First-principles data

Calculations on Cs3Hf12N16 (R-3m) with r2SCAN+rVV10 yield a shear modulus of 44 GPa and a Young's modulus of 120 GPa.